Calculated properties

HSE06 on r²SCAN geometries run on amorphous InGaZnO4 of low density (5.53 g/cm³), O atom (bonded to 2 Ga and 1 Zn; 3.18 Å from the defect) at an O vacancy (charge 0; the missing O was bonded to 1 In, 2 Ga and 1 Zn; nearest metals Zn at 1.5 Å, Ga at 1.7 Å, Ga at 2.3 Å, In at 2.4 Å and Ga at 3.7 Å) (remark: such values missed their lab check; a learned potential made the glass) finished: ¹⁷O NMR quadrupolar coupling parameter C_Q = 5.51 MHz